{"formula": "bare TiN(100) slab", "case": "bis(ethylcyclopentadienyl)ruthenium adsorbed on a full inhibitor layer of chlorotrimethylsilane (bound by SiMe3Cl → SiC3H9* + Cl*; 2.2 per nm²), less one molecule per cell,, 1.78 nm² cell", "xc": "rev-vdW-DF2//r2SCAN+rVV10", "remark": "not checked against measurements", "molecular ΔE_ads (negative for binding) [eV]": -1.35}
{"formula": "gas-phase electron-impact dissociative ionization e + PH₂(SiH₃) → PH₂⁺ + SiH₃ + 2e", "xc": "r2SCAN-D4//ωB97X-D3(BJ)", "remark": "not checked against measurements", "thermochemical onset at 0 K [eV]": 12.98}